Computed values

DD-r²SCANH with spin-orbit coupling predicts that antiferroelectric orthorhombic sodium metaniobate (Pbcm) has an excess of the least direct gap over the band gap by DD-r2SCANH of 0.00 eV.
DD-r²SCANH with spin-orbit coupling predicts that AgCuHgZnBr6 (C2) has an excess of the least direct gap over the band gap by DD-r2SCANH of 0.00 eV.
DD-r²SCANH with spin-orbit coupling gives RbBaSnNbO6 (P4/nmm) an excess of the least direct gap over the band gap by DD-r2SCANH of 0.04 eV.
DD-r²SCANH with spin-orbit coupling gives Ca3CdO4 (Pm-3m) an excess of the least direct gap over the band gap by DD-r2SCANH of 0.85 eV.
DD-r²SCANH with spin-orbit coupling predicts that MoBS3 (P-3m1) has an excess of the least direct gap over the band gap by DD-r2SCANH of 0.72 eV.
DD-r²SCANH with spin-orbit coupling predicts that YBi5Ti3MoO18 (P1) has an excess of the least direct gap over the band gap by DD-r2SCANH of 0.29 eV.
DD-r²SCANH gives AlC2P (P-4m2) an excess of the least direct gap over the band gap by DD-r2SCANH of 0.07 eV.
DD-r²SCANH with spin-orbit coupling gives Cs2SrSnO3 (P21/m) an excess of the least direct gap over the band gap by DD-r2SCANH of 0.03 eV.
DD-r²SCANH with spin-orbit coupling gives KTlSe (Pbcm) an excess of the least direct gap over the band gap by DD-r2SCANH of 0.27 eV.
DD-r²SCANH with spin-orbit coupling gives AlAsO4 (Cmmm) an excess of the least direct gap over the band gap by DD-r2SCANH of 0.00 eV.
DD-r²SCANH with spin-orbit coupling predicts that RbSbF4 (Ama2) has an excess of the least direct gap over the band gap by DD-r2SCANH of 0.11 eV.
DD-r²SCANH with spin-orbit coupling gives Na2CdBr4 (Cmmm) an excess of the least direct gap over the band gap by DD-r2SCANH of 0.00 eV.
DD-r²SCANH with spin-orbit coupling predicts that alpha-tantalum oxide phosphate has an excess of the least direct gap over the band gap by DD-r2SCANH of 0.51 eV.
DD-r²SCANH with spin-orbit coupling predicts that Li6Zn13O16 (P-43n) has an excess of the least direct gap over the band gap by DD-r2SCANH of 0.00 eV.
DD-r²SCANH with spin-orbit coupling predicts that MgWO4 (magnesium wolframate) (P-1) has an excess of the least direct gap over the band gap by DD-r2SCANH of 0.15 eV.
DD-r²SCANH with spin-orbit coupling gives Tl2GeS4 (P21/c) an excess of the least direct gap over the band gap by DD-r2SCANH of 0.11 eV.